Calculated properties

| Crystal | Symmetry | System | Functional | Remark | Result |
|---|---|---|---|---|---|
| β-Si<sub>3</sub>N<sub>4</sub> | #176 | Pt<sub>Si</sub> defect, q = -1, S = 1/2, approximately C1 symmetry | r2SCAN on HSE06 geometries | - | spin population summed over all N atoms 0.42 electrons; spin population summed over all Pt atoms 0.53 electrons; spin population summed over all Si atoms 0.06 electrons |
| gaseous Mo(CO)3(CNMe) | - | name: tricarbonyl(methyl isocyanide)molybdenum | binary-encounter-Bethe (BEB) theory on Hartree-Fock orbitals with an ωB97M-V threshold | not checked against measurements; Hartree-Fock's electronic state may differ from DFT's | σ<sub>ion</sub> (total, electron impact, 50 eV) 18.5 Å²; σ<sub>ion</sub> (total, electron impact, 70 eV) 20.0 Å²; σ<sub>ion</sub> (total, electron impact, 100 eV) 19.9 Å²; σ<sub>ion</sub> (total, electron impact, 200 eV) 16.4 Å²; σ<sub>ion</sub> (total, electron impact, 500 eV) 9.97 Å²; σ<sub>ion</sub> (total, electron impact, 1000 eV) 6.13 Å² |
| low-density amorphous InGaZnO<sub>4</sub> (5.53 g/cm³) containing one interstitial O<sub>2</sub> molecule | - | site: beside a void, form at q = 0: triplet O<sub>2</sub>, metal bonds: none on either O, E<sub>C</sub> − E<sub>F</sub> = 0 eV, reference: O<sub>2</sub>(g) | DD-PBE0 | a learned potential made the glass; not checked against measurements, and a related check on crystals missed; without dispersion; one site in one model | energy required to form the defect in charge state 0 0.60 eV; energy required to form the defect in charge state -1 -0.41 eV |
| O-deficient t-HfO<sub>2</sub> (P42/nmc) with 1.56% of O sites vacant and uncompensated | - | Hf<sub>32</sub>O<sub>63</sub> supercell in its lowest-energy orientation, clamped to the 0% biaxially strained (111) plane of the polar phase | r2SCAN+rVV10 | - | V/N<sub>cation</sub> 32.89 Å3; mean of the two in-plane normal stresses (positive in tension) -0.1 GPa |
| gas-phase reaction SiH3(nBu) → SiH4 + C4H8 | - | C4H8: 1-butene | transition-state theory on ωB97M-V//PBE0-D3(BJ) | not checked against measurements | log10 of the HPL rate constant k∞ in s⁻¹ at 200 °C -21.7; log10 of the HPL rate constant k∞ in s⁻¹ at 300 °C -15.6; log10 of the HPL rate constant k∞ in s⁻¹ at 400 °C -11.3 |
| the reactant complex of the gas-phase protolysis AlF3 + H2O2 → Al(OOH)F2 + HF | - | singlet | ωB97X-D3(BJ) | - | H–F separation for the bond created by the reaction 1.85 Å; Mayer bond order for the hydrogen–fluorine bond established in the course of the reaction 0.06 |
| In-Ga-Zn oxide (amorphous, 10:1:1 metal atomic ratio) | - | O atom (bonded to 4 In; 3.14 Å from the defect) at an O vacancy (charge +2; the missing O was bonded to 4 In; nearest metals In at 2.3 Å, In at 2.4 Å, In at 2.4 Å, In at 2.8 Å and In at 3.4 Å) | HSE06 on r2SCAN geometries | such values missed their lab check; a learned potential made the glass | electric quadrupole coupling constant C_Q of the O-17 nucleus -2.20 MHz |
| ZrN | Fm-3m | Ru migration by the vacancy mechanism, on N's site, paired with a vacancy of N | DFT-r2SCAN | not checked against measurements; activation energies built on it missed their lab check | barrier to long-range 3D migration 3.12 eV; highest saddle-point energy for solute jumps, relative to the most stable solute–vacancy pair 1.79 eV |
| interstitial B at the coincidence interface of Si-terminated CoSi2(111) with Si-terminated 3C-SiC(111) | - | one solute atom per 1.10 nm², matched at 9:13 surface cells, rotated by 13.9°, SiC strained by 1.5% and 1.5% | RPBE | the same calculation in r2SCAN missed its lab check; an idealized interface, with no sites tried inside the SiC | Rice-Wang change in work of separation per solute atom, solute on the CoSi<sub>2</sub> fracture surface (negative if embrittling) 0.95 eV |
| C diffusion along the coincidence interface of Rh(111) with β-Si3N4(0001) | - | lattices matched 25:3 by surface cells, in-plane rotation 30°, Si<sub>3</sub>N<sub>4</sub> lattice strained to fit by 2% and 2% | DFT-r2SCAN | this method missed its lab check; an idealized interface | C interstitial migration barrier along [-101] 1.55 eV; C interstitial migration barrier along [1-21] 1.55 eV |
| the reaction CHCC* → CCC* + H* on Ru(10-15) | - | - | RPBE//rev-vdW-DF2 | not checked against measurements | reaction energy for separately adsorbed reactants and products 0.42 eV |
| gaseous ZrCl3(dmp) | - | name: trichloro(3-dimethylaminopropyl)zirconium | ωB97M-V without VV10//ωB97X-D3(BJ) | not checked against measurements | mean static electronic polarizability ⟨α⟩ 22.4 Å3 |
| Al(100) + 18.9 Cl/nm² (adsorbed on the bare surface) | - | reaction Cl(g) → Cl(surface), A = 1.27 nm² per surface cell | r2SCAN+rVV10 | this method missed its lab check; a rebuilt layer, which a real surface needn't reach | coverage-averaged reaction energy, 0 → this coverage -3.58 eV |
| HfO2 | Pca21 | Ni migration by the interstitial mechanism, path: the lowest for long-range travel along one line, charge +2 | DFT-r2SCAN | the supercell may bias an open shell's anisotropy; not checked against measurements | slope of migration energy vs. tensile biaxial strain in the (001) plane 6 meV/%; dE_m/dε (uniaxial stress ∥ [100], tensile ε > 0) -7 meV/% |
| reaction Ti(N(CH3)2)* + H* → Ti* + HN(CH3)2* on Al-terminated γ-TiAl(110) | - | - | optB88-vdW//rev-vdW-DF2 | the same calculation in rev-vdW-DF2 missed its lab check; the saddle is only one stage's, and another may be higher; DFT didn't follow the whole path | activation barrier with respect to the separately adsorbed reactants 1.41 eV |
| the gas-phase ion-pair formation e⁻ + TaF4(OiPr) → TaF3(OiPr)⁺ + F⁻ + e⁻ | - | - | B2GP-PLYP-D3(BJ)//ωB97X-D3(BJ) | not checked against measurements | thermodynamic energy threshold E<sub>thr</sub> at 0 K 9.06 eV |
| ZnMe2 adsorbed on bare C54-TiSi2(001) | - | coverage 0.64 per nm², intact | r2SCAN+rVV10 | the thin slab distorts; the surface is metastable, as it has a lower form | shortest bond length between an Zn atom of the adsorbate and an Ti atom of the surface 2.77 Å; shortest bond length between an C atom of the adsorbate and an Ti atom of the surface 2.55 Å; shortest bond length between an Zn atom of the adsorbate and an Si atom of the surface 2.43 Å; shortest bond length between an H atom of the adsorbate and an Ti atom of the surface 2.14 Å; largest change in Zn–C bond distance upon adsorption 0.117 Å; largest change in C–H bond distance upon adsorption 0.021 Å |
| the aqueous cleavage of the Si-C bond of Si(OH)3-CH2NH2 (a cluster model of a low-k film, as made or after a plasma) by OH⁻ | - | 3 further explicit waters, etchant at 1 mol/L, associative path | ωB97M-V/SMD//B3LYP-D4 | this method missed its lab check | effective activation Gibbs energy at 25 °C (maximum rise above the lowest preceding minimum, reactants included) 100.4 kJ/mol; log10 k (Eyring, per bond, k in s⁻¹, 25 °C, 1 M etchant) -4.8; log_10 of the second-order transition-state theory rate constant per bond in M⁻¹ s⁻¹ (25 °C, dilute limit) -3.0 |
| N/Ti-terminated TiN(100) with an adlayer of Cl atoms | - | lateral cell area: 1.07 nm² | rev-vdW-DF2 | at best metastable in rev-vdW-DF2; a forced packing, past saturation | work function at a coverage of 12.1 per nm² 5.89 eV; Δq<sub>Bader</sub> per adsorbate (mean, negative for electron gain) at 12.1 nm⁻² -0.44 e |
| clean Si(001)-(2×1) apart from the reaction site | - | reaction SiH3* → SiH2* + H* (decomposition of an adsorbed fragment; the group's H moves to a surface Si atom that is three or more bonds from its site, and its Si atom bonds to a surface Ge atom that is bonded to its site) at the two atoms of one dimer (Si-SiH3 and Ge-H), lateral cell area of 2.36 nm² | rev-vdW-DF2//r2SCAN+rVV10 | r2SCAN+rVV10 missed its lab check on barriers; a bare dimer is flat rather than buckled in some state; a lower path may exist; a spin crossing wasn't calculated; a structure isn't fully relaxed; its electronic state is in doubt | energy barrier 0.99 eV; activation energy for the back reaction 0.72 eV |
| one Ru adatom on free-standing monolayer h-BN with a four-atom hole (one N and its three neighbours) whose 6 rim atoms are replaced by O | - | - | HSE06+rVV10 on r2SCAN+rVV10 geometries | not checked against measurements; the top is a crossing of two electronic states; assumes that the spin changes freely | cross-layer diffusion barrier starting at the landing site 0.79 eV |
| adsorbed CHC on the (110) surface of tungsten | - | lateral cell area: 1.14 nm² | rev-vdW-DF2 | a forced packing, past saturation | work function at a coverage of 7.9 per nm² 4.06 eV; Δq<sub>Bader</sub> per adsorbate (mean, negative for electron gain) at 7.9 nm⁻² -1.14 e |
| tetragonal LiGe | #88 | at the r2SCAN equilibrium geometry | DFT-r2SCAN | its Fermi surface is small, so slight doping could change this greatly | resistivity–mean free path product for transport along a, constant-λ approximation 152 ×10⁻¹⁶ Ω m²; ρλ along the c axis at constant λ 183 ×10⁻¹⁶ Ω m²; resistivity × mean free path (constant MFP, based on direction-averaged conductivity) 161 ×10⁻¹⁶ Ω m² |
| gaseous SiCl2(NEtMe) | - | name: dichloro(ethylmethylamido)silicon | ωB97X-D3(BJ) | - | r(Si-Cl) (center to ligand) 2.065 Å; Si–N distance 1.704 Å; angle Cl-Si-Cl 109 °; smallest ∠(Cl–Si–N) 108 °; largest Cl–Si–N bond angle 109 ° |